Relaxed structures from a DFT study of O on As's site at the As core of the 30° Shockley partial in AlAs (F-43m)

They can include metastable forms and reference structures, such as a clean host or a free molecule. Learned potentials proposed many of the starting structures, and made any amorphous part.

The defect in the dipole's cell (Al288As287O, net moment 1 μB), relaxed in r2SCAN:
576
Lattice="21.4726 -19.6914 0.9582 20.3661 19.6914 -0.876 0 0 16.0645" pbc="T T T"
As 12.518 9.41 -0.376
Al 14.85 10.226 -0.258
Al 28.771 10.277 -0.316
As 17.204 6.129 -0.206
As 24.185 6.14 -0.173
Al 19.53 6.946 -0.173
Al 26.492 6.97 -0.226
As 19.514 9.406 -0.188
As 26.47 9.426 -0.233
Al 21.836 10.228 -0.182
As 14.878 12.695 -0.235
Al 17.213 13.51 -0.159
Al 24.163 13.514 -0.177
Al 24.244 3.683 -0.112
As 21.846 12.685 -0.147
As 17.279 15.973 -0.073
As 24.193 15.964 -0.1
As 12.783 -0.454 0.045
Al 22.048 0.399 0.029
Al 19.618 16.806 -0.048
Al 26.9 -2.869 0.232
Al 12.969 -2.893 0.262
As 29.342 -6.966 0.387
Al 10.708 -6.151 0.42
As 10.686 -3.709 0.386
As 31.691 -3.607 0.381
Al 31.669 -6.099 0.478
As 8.406 -6.972 0.595
Al 6.122 -2.854 0.736
Al 34.048 -2.821 0.821
As 6.25 -0.41 0.844
Al 3.99 0.42 0.915
As 41.275 -0.42 1.052
Al 38.974 0.414 1.113
As 34.203 -0.37 1.204
As 4.276 2.866 1.207
Al 6.671 3.58 1.278
As 6.682 6.073 1.369
Al 34.542 3.768 1.472
As 34.583 6.215 1.505
As 32.236 3.026 1.636
Al 9.008 6.91 1.555
Al 11.348 10.252 1.61
As 9.401 -0.493 1.746
As 11.439 2.815 1.688
As 13.706 6.134 1.713
Al 29.951 7.029 1.658
As 29.936 9.474 1.67
Al 13.746 3.67 1.796
Al 27.712 3.696 1.84
As 20.7 6.129 1.843
As 27.661 6.156 1.772
Al 16.033 6.951 1.79
Al 23.017 6.95 1.836
As 16.023 9.415 1.763
As 22.992 9.407 1.823
Al 18.351 10.23 1.818
Al 25.306 10.231 1.785
As 25.302 12.683 1.817
As 30.079 -0.43 1.939
As 18.439 2.857 1.888
As 25.414 2.861 1.898
Al 20.759 3.671 1.904
As 18.369 12.692 1.851
Al 20.695 13.514 1.869
Al 23.074 16.812 1.93
As 16.226 -0.412 2.044
As 23.244 -0.425 2.038
Al 11.617 0.367 2.043
Al 18.547 0.402 2.028
Al 25.547 0.404 2.016
As 20.749 15.975 1.954
As 18.764 -16.816 2.199
Al 21.089 -15.991 2.164
As 21.149 -13.53 2.244
Al 21.137 -6.15 2.246
As 21.073 -3.693 2.173
Al 16.408 -2.864 2.188
Al 23.389 -2.88 2.182
Al 16.53 -12.68 2.302
Al 23.478 -12.719 2.254
As 23.495 -10.255 2.282
As 16.53 -10.227 2.322
Al 25.827 -9.451 2.327
Al 18.846 -9.418 2.28
As 18.82 -6.962 2.258
As 25.814 -6.985 2.297
Al 14.167 -6.143 2.331
As 14.113 -3.691 2.281
As 28.095 -3.697 2.276
Al 30.415 -2.839 2.315
Al 32.212 0.673 2.3
Al 11.878 -9.39 2.439
As 11.849 -6.93 2.444
Al 28.139 -6.16 2.369
Al 9.512 -2.841 2.376
As 30.499 -10.295 2.47
As 32.841 -6.954 2.516
Al 7.242 -6.178 2.621
Al 35.185 -6.163 2.723
As 7.253 -3.742 2.687
As 35.243 -3.697 2.807
Al 37.6 -2.885 2.902
As 2.877 -0.416 2.949
Al 7.467 0.391 2.88
Al 0.578 0.414 3.014
As 37.819 -0.427 3.104
Al 35.523 0.385 3.194
As 7.807 2.817 3.339
As 35.667 2.867 3.433
Al 33.427 7.028 3.527
Al 10.176 3.58 3.62
As 10.181 6.07 3.6
As 12.515 9.414 3.643
Al 31.139 3.837 3.678
As 31.102 6.268 3.66
Al 12.508 6.934 3.696
Al 28.778 10.256 3.7
As 14.94 2.855 3.835
As 28.887 2.865 3.832
As 17.209 6.133 3.812
As 24.188 6.135 3.841
Al 19.533 6.948 3.845
Al 26.497 6.965 3.786
As 19.514 9.408 3.828
As 26.47 9.419 3.782
Al 14.848 10.231 3.761
Al 21.834 10.228 3.835
As 14.872 12.7 3.785
Al 24.161 13.513 3.84
As 21.94 2.855 3.921
Al 17.265 3.673 3.883
Al 24.247 3.677 3.9
As 21.844 12.688 3.869
Al 17.207 13.511 3.862
As 24.205 15.973 3.919
As 19.766 -0.418 4.031
Al 22.073 0.399 4.032
Al 28.987 0.388 3.983
As 17.264 15.974 3.954
Al 19.6 16.806 3.974
As 12.722 -0.423 4.148
As 26.687 -0.424 4.055
Al 15.049 0.403 4.053
As 22.237 -16.814 4.164
Al 17.608 -15.988 4.221
Al 24.577 -15.995 4.172
As 17.594 -3.69 4.191
As 24.573 -3.703 4.212
Al 19.9 -2.873 4.169
Al 26.892 -2.875 4.25
As 17.672 -13.524 4.293
As 24.639 -13.533 4.264
Al 19.992 -12.705 4.259
Al 26.983 -12.746 4.321
As 27.005 -10.27 4.344
As 20.003 -10.244 4.285
Al 15.372 -9.415 4.339
Al 22.327 -9.432 4.285
As 15.345 -6.965 4.321
As 22.307 -6.971 4.263
Al 24.632 -6.164 4.29
Al 17.654 -6.145 4.264
Al 12.931 -2.87 4.281
As 13.057 -10.219 4.415
As 29.347 -6.956 4.4
As 31.708 -3.591 4.386
Al 29.335 -9.439 4.452
Al 10.678 -6.108 4.465
Al 31.676 -6.087 4.489
As 10.615 -3.628 4.452
As 8.395 -6.988 4.609
Al 6.16 -2.899 4.733
Al 34.088 -2.852 4.82
As 6.362 -0.439 4.91
Al 32.285 0.673 4.896
Al 4.059 0.415 4.97
As 41.233 -0.421 5.085
Al 38.939 0.416 5.149
As 34.426 -0.437 5.24
As 4.258 2.873 5.227
Al 6.607 3.685 5.305
As 6.662 6.146 5.398
Al 34.571 3.777 5.463
As 34.591 6.225 5.518
Al 9.007 6.93 5.57
Al 11.348 10.263 5.626
As 11.393 2.789 5.713
As 32.286 3.006 5.656
As 13.693 6.119 5.73
Al 29.948 7.022 5.688
As 29.936 9.462 5.696
Al 13.733 3.65 5.811
Al 27.709 3.692 5.823
As 27.657 6.15 5.788
Al 16.026 6.942 5.805
Al 23.021 6.949 5.848
As 16.018 9.407 5.779
As 22.99 9.404 5.839
Al 18.348 10.224 5.834
Al 25.304 10.22 5.8
As 25.293 12.672 5.836
As 18.458 2.86 5.904
As 25.411 2.858 5.914
Al 20.772 3.676 5.919
As 20.706 6.132 5.858
As 18.367 12.685 5.866
Al 20.691 13.509 5.885
Al 23.063 16.809 5.944
As 16.313 -0.42 6.03
As 30.285 -0.36 5.983
Al 18.608 0.405 6.026
Al 25.531 0.401 6.047
As 20.743 15.97 5.966
As 23.23 -0.426 6.068
As 18.753 -16.812 6.214
Al 21.078 -15.986 6.18
As 21.072 -3.693 6.193
Al 16.429 -2.874 6.19
Al 23.389 -2.882 6.201
Al 11.642 0.381 6.236
As 21.147 -13.525 6.259
Al 16.539 -12.677 6.315
Al 23.475 -12.707 6.272
As 16.532 -10.225 6.342
As 23.498 -10.245 6.297
Al 18.849 -9.417 6.298
Al 25.831 -9.442 6.342
As 18.819 -6.96 6.277
As 25.824 -6.973 6.312
Al 14.179 -6.164 6.332
Al 21.137 -6.151 6.264
As 14.134 -3.712 6.256
As 28.123 -3.673 6.286
Al 30.448 -2.799 6.319
Al 11.89 -9.436 6.434
As 11.874 -6.994 6.417
Al 28.152 -6.143 6.383
As 30.5 -10.28 6.487
As 32.84 -6.945 6.532
Al 7.236 -6.211 6.64
Al 9.533 -3.003 6.598
Al 35.185 -6.162 6.749
As 7.229 -3.771 6.727
As 35.237 -3.696 6.846
Al 37.592 -2.877 6.933
As 2.854 -0.417 6.949
Al 0.568 0.419 7.014
Al 7.347 0.437 7.008
As 9.528 -0.602 7.236
As 37.793 -0.415 7.168
Al 35.503 0.455 7.259
As 7.776 2.857 7.329
As 35.674 2.91 7.458
Al 33.427 7.026 7.545
Al 10.164 3.599 7.648
As 10.174 6.082 7.614
Al 31.121 3.768 7.664
As 31.116 6.217 7.676
Al 12.505 6.937 7.712
As 12.514 9.416 7.657
Al 28.767 10.244 7.716
As 14.962 2.857 7.843
As 28.857 2.892 7.846
As 17.214 6.141 7.827
Al 26.49 6.955 7.802
As 19.513 9.41 7.845
As 26.463 9.407 7.798
Al 14.851 10.225 7.778
As 14.881 12.692 7.801
Al 29.047 0.447 7.942
As 21.938 2.854 7.941
Al 17.278 3.684 7.893
Al 24.245 3.678 7.915
As 24.181 6.133 7.859
Al 19.537 6.952 7.86
Al 21.834 10.226 7.851
As 21.837 12.684 7.887
Al 17.216 13.508 7.879
Al 24.152 13.503 7.857
As 24.174 15.959 7.936
As 17.283 15.971 7.967
Al 19.621 16.807 7.998
As 12.986 -0.464 8.121
As 19.747 -0.417 8.072
As 26.747 -0.414 8.055
Al 15.227 0.412 8.051
Al 22.056 0.397 8.06
As 22.227 -16.811 8.179
Al 17.627 -15.978 8.247
Al 24.561 -15.986 8.194
As 17.588 -3.689 8.213
As 24.585 -3.698 8.228
Al 19.897 -2.872 8.188
As 17.678 -13.517 8.312
As 24.633 -13.526 8.282
Al 19.999 -12.703 8.279
As 20.01 -10.241 8.303
Al 22.333 -9.43 8.306
As 15.337 -6.964 8.343
As 22.314 -6.968 8.28
Al 24.64 -6.162 8.308
Al 17.649 -6.146 8.284
Al 13.013 -2.924 8.283
Al 26.907 -2.87 8.258
Al 26.969 -12.722 8.359
As 27 -10.253 8.371
As 13.044 -10.212 8.449
Al 15.365 -9.417 8.358
As 29.343 -6.957 8.419
As 31.69 -3.599 8.407
Al 29.334 -9.439 8.474
Al 10.743 -6.298 8.478
Al 31.671 -6.094 8.51
As 10.777 -3.892 8.466
As 8.402 -7.011 8.623
Al 6.109 -2.902 8.752
Al 34.05 -2.851 8.846
As 6.157 -0.436 8.941
Al 3.921 0.434 9.016
As 41.298 -0.422 9.122
As 34.261 -0.391 9.227
Al 39.002 0.415 9.166
As 4.238 2.881 9.245
Al 6.6 3.671 9.331
As 6.658 6.134 9.423
Al 34.579 3.78 9.498
As 34.588 6.223 9.538
Al 9.004 6.917 9.597
Al 11.347 10.251 9.645
As 11.434 2.81 9.704
As 32.258 3.05 9.694
As 13.704 6.133 9.742
Al 29.947 7.027 9.689
As 29.935 9.47 9.712
As 9.592 -0.615 9.765
Al 13.751 3.67 9.814
As 27.657 6.157 9.807
Al 16.033 6.95 9.822
As 16.023 9.413 9.799
Al 25.306 10.228 9.815
As 25.304 12.68 9.847
As 18.447 2.859 9.925
As 25.41 2.861 9.93
Al 20.763 3.676 9.937
Al 27.703 3.701 9.861
As 20.702 6.133 9.877
Al 23.018 6.952 9.867
As 22.993 9.408 9.856
Al 18.352 10.228 9.853
As 18.373 12.691 9.888
Al 20.7 13.513 9.909
As 30.12 -0.42 10.031
Al 25.549 0.405 10.042
As 20.759 15.974 9.995
Al 23.086 16.813 9.98
As 16.284 -0.417 10.123
As 23.247 -0.424 10.073
Al 11.782 0.387 10.053
Al 18.588 0.405 10.081
Al 32.265 0.679 10.142
As 18.772 -16.813 10.237
Al 21.094 -15.988 10.21
As 21.076 -3.692 10.208
Al 16.438 -2.871 10.223
Al 23.393 -2.88 10.215
As 21.152 -13.527 10.283
Al 16.538 -12.677 10.333
Al 23.481 -12.716 10.301
As 23.498 -10.252 10.321
Al 18.849 -9.417 10.313
As 18.822 -6.961 10.292
As 25.818 -6.981 10.337
Al 21.14 -6.15 10.279
As 14.148 -3.713 10.304
As 28.103 -3.688 10.309
As 16.532 -10.225 10.357
Al 25.83 -9.45 10.376
Al 14.18 -6.165 10.365
Al 28.144 -6.156 10.404
Al 9.571 -3.008 10.393
Al 30.433 -2.856 10.36
As 30.498 -10.29 10.507
Al 11.889 -9.425 10.491
As 11.872 -6.978 10.522
As 32.841 -6.955 10.549
Al 7.245 -6.193 10.643
As 7.263 -3.753 10.704
Al 35.186 -6.172 10.758
As 35.243 -3.704 10.841
Al 37.602 -2.894 10.939
Al 7.513 0.363 10.85
As 2.907 -0.421 11.064
As 37.823 -0.434 11.145
Al 0.603 0.412 11.092
Al 35.548 0.41 11.216
As 7.822 2.792 11.305
As 35.684 2.879 11.468
As 10.182 6.049 11.629
Al 33.433 7.024 11.569
Al 10.177 3.554 11.661
Al 31.105 3.853 11.709
As 31.101 6.277 11.696
Al 12.504 6.918 11.731
As 12.513 9.401 11.676
Al 28.777 10.276 11.736
As 17.204 6.127 11.845
Al 26.494 6.977 11.819
As 26.473 9.433 11.815
Al 14.845 10.223 11.797
As 14.871 12.694 11.821
As 14.924 2.844 11.862
As 28.863 2.882 11.867
Al 17.255 3.667 11.915
Al 24.242 3.685 11.931
As 24.188 6.143 11.874
Al 19.531 6.948 11.879
As 19.518 9.408 11.863
Al 21.841 10.234 11.87
As 21.863 12.694 11.904
Al 17.207 13.505 11.898
Al 24.184 13.527 11.875
Al 28.955 0.417 12.029
As 21.938 2.858 11.954
As 17.266 15.968 11.99
As 24.253 15.985 11.95
Al 19.603 16.801 12.012
As 19.774 -0.419 12.087
As 26.676 -0.426 12.087
Al 15.041 0.397 12.1
Al 22.075 0.402 12.07
As 22.245 -16.815 12.212
Al 24.588 -16.005 12.238
As 17.6 -3.692 12.236
As 24.574 -3.702 12.248
Al 19.905 -2.874 12.207
As 12.704 -0.442 12.194
Al 17.629 -15.981 12.26
As 17.674 -13.519 12.329
As 24.641 -13.542 12.313
Al 19.995 -12.702 12.296
As 20.004 -10.241 12.32
Al 22.328 -9.431 12.323
As 22.307 -6.97 12.298
Al 24.633 -6.163 12.328
Al 17.659 -6.147 12.302
Al 12.962 -2.883 12.283
Al 26.894 -2.877 12.285
Al 26.987 -12.762 12.405
As 27.005 -10.282 12.399
Al 15.374 -9.415 12.378
As 15.35 -6.965 12.365
As 29.342 -6.962 12.436
As 31.7 -3.612 12.428
As 13.062 -10.227 12.473
Al 29.333 -9.445 12.493
Al 10.683 -6.103 12.518
Al 31.673 -6.108 12.527
As 10.646 -3.614 12.504
As 8.397 -6.963 12.646
Al 34.072 -2.877 12.845
Al 6.212 -2.848 12.763
As 6.626 -0.433 13.026
Al 4.244 0.375 13.043
As 41.22 -0.426 13.13
Al 32.231 0.679 13.112
As 34.375 -0.432 13.216
Al 38.931 0.418 13.193
As 4.314 2.842 13.267
Al 6.696 3.546 13.379
Al 34.583 3.774 13.498
As 6.695 6.047 13.452
As 34.589 6.218 13.557
Al 9.013 6.908 13.606
As 11.318 2.645 13.747
As 32.272 3.03 13.675
Al 29.941 7.04 13.723
As 29.934 9.481 13.729
Al 11.347 10.249 13.66
Al 13.671 3.567 13.84
As 13.666 6.059 13.76
As 27.653 6.165 13.821
Al 16.002 6.911 13.837
As 16.01 9.384 13.811
Al 25.326 10.262 13.834
As 18.45 2.861 13.937
As 25.4 2.863 13.945
Al 27.691 3.709 13.866
As 20.71 6.138 13.891
Al 23.027 6.964 13.882
As 23.01 9.425 13.872
Al 18.341 10.212 13.866
As 18.369 12.677 13.898
As 25.345 12.727 13.87
Al 20.696 13.506 13.916
As 30.227 -0.384 14.017
Al 20.767 3.679 13.952
As 20.758 15.966 13.995
Al 23.086 16.805 13.969
As 16.279 -0.42 14.082
As 23.22 -0.427 14.1
Al 18.583 0.406 14.069
Al 25.513 0.407 14.078
Al 21.086 -15.988 14.224
As 21.071 -3.694 14.231
Al 16.417 -2.874 14.228
Al 23.386 -2.881 14.236
Al 11.305 0.146 14.194
As 18.758 -16.812 14.256
As 21.146 -13.527 14.297
Al 23.475 -12.712 14.314
As 23.497 -10.249 14.334
Al 18.847 -9.417 14.333
As 18.819 -6.961 14.315
As 25.821 -6.977 14.349
Al 21.136 -6.151 14.299
As 14.119 -3.695 14.301
As 28.116 -3.677 14.324
Al 16.537 -12.677 14.352
As 16.531 -10.225 14.379
Al 25.83 -9.446 14.386
Al 14.178 -6.146 14.37
Al 28.149 -6.149 14.421
Al 30.447 -2.832 14.369
As 30.499 -10.298 14.519
Al 11.885 -9.411 14.48
As 11.87 -6.962 14.475
Al 9.599 -2.61 14.534
O 9.683 -0.738 14.489
As 32.839 -6.957 14.568
Al 7.292 -6.101 14.681
Al 35.179 -6.16 14.78
As 7.336 -3.627 14.766
As 35.224 -3.687 14.878
As 2.886 -0.425 14.947
Al 37.583 -2.879 14.961
Al 0.595 0.417 15.03
As 37.74 -0.414 15.183
Al 8.117 0.089 15.265
Al 35.443 0.454 15.309
As 7.925 2.645 15.388
As 35.659 2.906 15.496
As 10.193 6.077 15.643
Al 33.423 7.029 15.584
Al 10.195 3.598 15.692
Al 31.102 3.777 15.715
As 31.11 6.224 15.698
Al 12.514 6.93 15.742
As 14.929 2.846 15.875
As 28.842 2.893 15.87
Al 17.254 3.67 15.923
Al 29 0.447 15.989
As 21.936 2.856 15.973
As 19.738 -0.417 16.103
As 26.712 -0.416 16.075
Al 15.074 0.396 16.052
As 22.251 -16.815 16.211
Al 24.597 -16.007 16.224
Al 19.887 -2.872 16.222
Al 17.615 -15.981 16.28
As 17.672 -13.52 16.346
As 24.644 -13.542 16.31
Al 19.992 -12.704 16.312
As 20.006 -10.243 16.336
Al 22.329 -9.431 16.337
As 22.311 -6.97 16.312
Al 24.635 -6.161 16.34
Al 17.645 -6.142 16.319
As 17.577 -3.686 16.25
As 24.58 -3.699 16.26
Al 26.991 -12.761 16.386
As 27.006 -10.282 16.4
Al 15.362 -9.408 16.393
As 15.332 -6.954 16.38
As 13.043 -10.208 16.482
Al 29.334 -9.449 16.503
